Computed values

Formula & Symmetry & Case & Theory & Remark & Result \\
\hline
interstitial Si near the interface of SiO2 on Si(001) (model 3) & - & host: amorphous SiO2, depth from interface 1: 0.2 Å, coordination at charge +2: 2 O + 2 Si, at charge 0: 1 O + 2 Si & TASK & one site in one model; shallow levels aren't counted & stable charge across the gap of Si 0.00 e \\
zircon-type hafnium silicate & - & Ni_Hf defect, charge -2, spin 1, about C2v symmetry, nucleus: Hf with 8 O at 2.06 to 2.31 Å, 3.43 Å from the atom with the most spin, mean of 2 alike & DD-PBE0 on HSE06 geometries & - & net spin on the atom (in its Voronoi cell) 0.001 electrons \\
[MoO(H3SiO4)(OH)2(H2O)2](aq) & - & distorted octahedral, doublet, ligand bound by 1 O, protonated at O ×3; ligand, in any protonation state: silicate & B3LYP-D4/C-PCM with no outer waters & - & bond length from Mo to the ligand's O 1.998 Å; bond length from Mo to oxo 1.686 Å; shortest bond length from Mo to hydroxide 1.937 Å; longest bond length from Mo to hydroxide 1.950 Å; shortest bond length from Mo to water 2.158 Å; longest bond length from Mo to water 2.620 Å \\
single H dopant replacing a host atom 3.8 Å under the Ir(100) surface & - & H at the side of the vacancy, vacancy formation included & r²SCAN+rVV10 on rescaled rev-vdW-DF2 geometries & the same calculation in rev-vdW-DF2 missed its lab check on pure metals; the real surface reconstructs, unlike this one & substitution energy (H taken from gaseous ½ H2, Ir returned to solid Ir) 2.00 eV \\
amorphous indium-gallium oxide (2:1 In:Ga) & - & Ga atom (bonded to 5 O; 3.96 Å from the defect) at an O vacancy holding two H (charge 0; as two H on metals; the missing O was bonded to 2 In and 2 Ga; nearest metals In at 1.9 Å, Ga at 2.1 Å, In at 2.1 Å, Ga at 2.9 Å and Ga at 3.4 Å) & HSE06 on r²SCAN geometries & such values missed their lab check; a learned potential made the glass; includes a lasting rearrangement of the glass & quadrupole coupling C_Q of ⁷¹Ga -12.9 MHz \\
β-Si3N4 (0001) surface without adsorbates & - & Ru atom (bonded to 7 C, and to N and Si of the surface) of intact adsorbed RuCp2, areal coverage of 0.67 per square nanometer & r²SCAN ΔSCF on r²SCAN+rVV10 geometries & not checked against measurements; the surface is metastable, as it has a lower form; partly dissociated, with a bond stretched by over 18%; less sure for a transition metal in a compound & initial-state part of the Ru 3d5/2 shift (relative to Ru bonded to 10 C in gaseous RuCp2) 2.45 eV \\
bare rutile GeO2(110) slab & - & etch step *GeF + HF(g) → *GeF-F + H (on 1 O) (HF splitting its H-F bond; once the site has reacted with 1 HF), cell area 1.07 nm² & rev-vdW-DF2//r²SCAN+rVV10 & not checked against measurements; sensitive to the slab's thickness & adsorption energy before reaction (negative if bound) -0.77 eV \\
ZnO(10-10)-supported Fe_3 (clean surface, wurtzite phase) & - & lowest-energy structure found, unreacted with the surface & DFT-PBEsol & the same calculation in r2SCAN+rVV10 missed its lab check; rests on an intact structure that is metastable against reacting with the surface & binding energy per atom against isolated adatoms (positive if bound) 1.07 eV; energy to detach one atom as an isolated adatom 1.80 eV; energy per atom relative to the bulk metal 2.03 eV; binding energy per atom against free atoms (positive if bound) 3.63 eV \\
amorphous In-Ga-Zn oxide (In:Ga:Zn = 1:3:2) & - & O atom (bonded to 1 In, 1 Ga and 2 Zn; 2.54 Å from the defect) at an O vacancy with one H 3.9 Å away (charge -1; as H on metal; the missing O was bonded to 1 Ga and 3 Zn; the metals nearest to the vacant site are Ga at 1.6 Å, Zn at 1.6 Å, Ga at 2.0 Å, Ga at 3.2 Å and Ga at 3.3 Å) & LAK on r²SCAN geometries & such values missed their lab check; a learned potential made the glass; it may ionize in a larger cell; metals trap two of the electrons, and in HSE06 such forms are almost never as stable as charge +1; the sign means little, as η is near 1 & quadrupole coupling C_Q of ¹⁷O -3.20 MHz \\
monoclinic HfO2 & P21/c & S on O's site next to interstitial F, charge 0, spin 1/2, on the O site with 3 Hf at a mean 2.08 Å, about C1 symmetry, nucleus: F with 3 Hf at 2.24 to 2.52 Å, 4 O at 2.38 to 2.55 Å and 1 S at 2.54 Å, part of the defect, 2.54 Å from the atom with the most spin & DFT-HSE06 & this charge is never the stable one & net spin on the atom (in its Voronoi cell) 0.017 electrons; net p spin on the atom (in its PAW sphere) 0.010 electrons \\
F interstitial in an amorphous Ga-Zn mixed oxide (Ga:Zn = 2:1 by moles of metal) & - & mean over 5 sites with 2 Ga around the defect's anion & DFT-HSE06 & a learned potential made the glass; not checked against measurements; a lower hop is often missed; one hop doesn't show how mobile it is & lowest single-hop barrier (charge -1, F moves to another place) 0.67 eV \\
ZB gallium arsenide & - & (V_As + C_As) complex, total spin moment of 0 μB in the 0 charge state and 1 μB in the -1 charge state, with a metastable structure in the 0 charge state & DD-r²SCAN & one charge is never the lowest (negative U) & transition level above valence band (0/-1) 1.07 eV; transition level below conduction band (0/-1) 0.28 eV \\